DFT results

compound & space group & system & method & remark & result \\
\hline
silicon (Si) & - & interstitial chlorine, charge +1, C2 symmetry, atom: the defect's Cl, with 2 Si as neighbours & HSE06 at r2SCAN's lattice & further local modes may be missing & Einstein wavenumber ν̃_E in the stiffest direction with the remaining atoms held fixed (supercell of 64 sites, one k-point) 411 cm-1 \\
4H-silicon carbide & - & aluminum on the carbon site, 4H polytype, charge +4, Cs symmetry, atom: the defect's Al, with 3 C and 5 Si as neighbours & r²SCAN & - & highest single-atom vibrational wavenumber with all other atoms frozen 463 cm-1; middle principal Einstein frequency of the atom with the rest of the lattice held fixed 425 cm-1; lowest vibrational wavenumber from the single-atom partial Hessian (all other atoms frozen) 262 cm-1; Einstein wavenumber ν̃_E in the stiffest direction with the remaining atoms held fixed (supercell of 96 sites, one k-point) 465 cm-1 \\
α-quartz SiO2 & P3221 & Ge on Si's site next to interstitial O, charge +2, C1 symmetry, atom: the defect's O, with 1 O as neighbours & r²SCAN & - & highest single-atom vibrational wavenumber with all other atoms frozen 1061 cm-1; middle principal Einstein frequency of the atom with the rest of the lattice held fixed 212 cm-1; lowest vibrational wavenumber from the single-atom partial Hessian (all other atoms frozen) 107 cm-1 \\